formula & case & functional & remark & shortest Ru–Ru bond [angstrom] & largest bonded Ru–Ru distance [angstrom] & distance from surface Ru to the bonded O atom of the adsorbate [angstrom] \\
\hline
Ru(0001) (clean surface) & surface Ru atom (bonded to 9 Ru, and to O of the adsorbate; level with the adsorbate-free surface's top heavy atom) beside reacted HCOOH (split into CHO2 (on Ru) and H (on Ru)), areal coverage of 0.99 per square nanometer & r²SCAN+rVV10 & other products may be lower & 2.59 & 2.76 & 2.16 \\